{"formula": "bare Si(100), with buckled dimers (p(2×2)) versus amorphous SiO2 with 4.1 OH per nm²", "case": "initial uptake of SiH4 with no inhibitor, precursor at 10 Pa", "xc": "transition-state theory on optB88-vdW//r2SCAN+rVV10 (no better than guessing on published processes)", "remark": "r2SCAN+rVV10 missed its lab check on sticking probabilities; first steps on ideal surfaces, not a film's selectivity; one patch of a glass that a learned potential made; the limits are for a further step that takes 1 s or no time; the slab has a lower form; this approach missed its lab check on selectivity", "lower-limit uptake-rate ratio of bare silicon to SiO2 at 600 °C (log10 scale)": 5.7, "log10 uptake rate ratio (bare Si/SiO2, 600 °C, upper bound)": 6.8}